DFT results

We ran r2SCAN+D4 on Mg4ZnS2Se3 in Imm2, no. 44 (ε_biax = -1.5% in the (001) plane) and found that its energy relative to the unstrained cell is 1.928 meV/atom and its mean in-plane stress, positive in tension is -0.879 GPa. We ran r2SCAN meta-GGA on Ba2InO3Br in P4/nmm, no. 129 (ε_biax = -2% in the (001) plane) and found that its energy relative to the unstrained cell is 7.844 meV/atom and its mean in-plane stress, positive in tension is -3.153 GPa. We ran MACE-MPA-0+D3(BJ) (machine-learned potential) on GaSiO3 in P-31m, no. 162 (+0.75% [0001]/[11-20] shear strain) and found that its energy relative to the unstrained cell is 0.066 meV/atom and its shear stress is 0.243 GPa. When zinc blende cupric oxide ([110] axis strained by +2.4%, remaining dimensions unchanged) is calculated with MACE-MPA-0 (machine-learned potential), the energy relative to the unstrained cell is 3.436 meV/atom and the uniaxial stress, positive in tension is 3.920 GPa. We ran DFT (PBEsol) on zinc blende gallium arsenide (under uniaxial strain of +1.5% in the [001] direction) and found that its energy relative to the unstrained cell is 1.256 meV/atom and its uniaxial stress, positive in tension is 1.213 GPa. We ran r2SCAN+D3(BJ) on ordered Bi2Te1.5S1.5 in Pmn21, no. 31 (+2.25% [010]/[100] shear strain) and found that its energy relative to the unstrained cell is 0.083 meV/atom and its shear stress is 0.027 GPa. We ran r2SCAN meta-GGA on B2NP in P-4m2, no. 115 (ε_biax = +2% in the (001) plane, all other strains zero) and found that its energy relative to the unstrained cell is 11.41 meV/atom and its mean in-plane stress, positive in tension is 10.41 GPa. When Ba4SrAu2S7O in Cm, no. 8 (ε_biax = -1.5% in the (100) plane) is calculated with r2SCAN meta-GGA, the energy relative to the unstrained cell is 2.188 meV/atom and the mean in-plane stress, positive in tension is -0.908 GPa.